r2SCAN+rVV10 run on Rb2Ce2PuS6 (C2/m, No. 12) finished: degree of transport spin polarisation = 100 %
r2SCAN run on VSn2 (Fddd, No. 70) finished: volume scaling exponent of the magnetic moment = 5.09, bulk modulus B = 67.5 GPa